gaseous Mo(OH)3⁺, triplet, cation of: trihydroxomolybdenum | ωB97X-D3(BJ) (remark: a ground state's spin is unsure) | Hirshfeld charge on the Mo atom: 1.09 e | least positive Hirshfeld charge on one hydroxo ligand: -0.06 e | most positive Hirshfeld charge on one hydroxo ligand: -0.02 e | Hirshfeld spin population on the Mo atom: 1.81 | lowest Hirshfeld spin population on one hydroxo ligand: 0.03 | highest Hirshfeld spin population on one hydroxo ligand: 0.13
gaseous Mo(iPrCp)2H2⁻, doublet, anion of: dihydridobis(isopropylcyclopentadienyl)molybdenum | ωB97X-D3(BJ) (remark: the ion is at best metastable) | Hirshfeld charge on the Mo atom: 0.35 e | least positive Hirshfeld charge on one isopropylcyclopentadienyl ligand: -0.53 e | most positive Hirshfeld charge on one isopropylcyclopentadienyl ligand: -0.52 e | Hirshfeld charge on each lone H on the central Mo: -0.14 e | Hirshfeld spin population on the Mo atom: 0.67 | lowest Hirshfeld spin population on one isopropylcyclopentadienyl ligand: 0.16
gaseous MoMeCl2⁺, triplet, cation of: dichloro(methyl)molybdenum | ωB97X-D3(BJ) | Hirshfeld charge on the Mo atom: 0.87 e | Hirshfeld charge on the methyl ligand: 0.07 e | Hirshfeld charge on each Cl atom: 0.03 e | Hirshfeld spin population on the Mo atom: 1.85 | Hirshfeld spin population on the methyl ligand: 0.07 | Hirshfeld spin population on each Cl atom: 0.04
gaseous Mo(EtCp)2⁻, doublet, anion of: bis(ethylcyclopentadienyl)molybdenum | ωB97X-D3(BJ) | Hirshfeld charge on the Mo atom: 0.31 e | Hirshfeld charge on each ethylcyclopentadienyl ligand: -0.65 e | Hirshfeld spin population on the Mo atom: 0.83 | Hirshfeld spin population on each ethylcyclopentadienyl ligand: 0.09